First-principles data

Within r2SCAN meta-GGA, NbNiAs2 in Pnma, No. 62 (non-spin-polarized) is found to have a mass density of 8.11 g/cm3, an energy of cohesion of 4.75 eV per atom and a D(E_F) of 0.376 per eV per atom.
Zr2As in I4/mcm, No. 140 was studied in r2SCAN meta-GGA, where its mass density equals 7.18 g/cm3, its energy relative to competing phases equals 62 meV/atom, its energy of cohesion equals 5.74 eV per atom and its D(E_F) equals 0.52 per eV per atom.
Cu2GeSe3 in C2, No. 5 was studied in DFT (PBE), where its mass density equals 5.33 g/cm3, its energy relative to competing phases equals 66 meV/atom, its energy of cohesion equals 3.29 eV per atom and its D(E_F) equals 0.41 per eV per atom. Experimentally, Cu2GeSe3 (tetragonal) has a density of 5.57 g/cm³ (directly measured).
CsPbLuF6 in C2/m was studied in DFT (PBE), where its mass density equals 6.97 g/cm3, its energy relative to competing phases equals 58 meV/atom and its energy of cohesion equals 4.80 eV per atom.
Li12Al2Si3 in R-3m, No. 166 was studied in DFT (PBE), where its mass density equals 1.44 g/cm3, its energy relative to competing phases equals 22 meV/atom, its energy of cohesion equals 2.56 eV per atom and its D(E_F) equals 0.23 per eV per atom.
Eu3BrCl5 in P3m1, No. 156 was studied in r2SCAN meta-GGA, where its mass density equals 4.56 g/cm3, its energy relative to competing phases equals 26 meV/atom and its energy of cohesion equals 4.26 eV per atom.
Mn4Sc3N8 in R-3m, No. 166 was studied in r2SCAN meta-GGA, where its mass density equals 5.21 g/cm3, its energy relative to competing phases equals 81 meV/atom, its energy of cohesion equals 5.33 eV per atom and its D(E_F) equals 0.12 per eV per atom.
delta-NiIn in Pm-3m was studied in r2SCAN meta-GGA, where its mass density equals 9.54 g/cm3, its energy of cohesion equals 3.64 eV per atom and its D(E_F) equals 0.43 per eV per atom.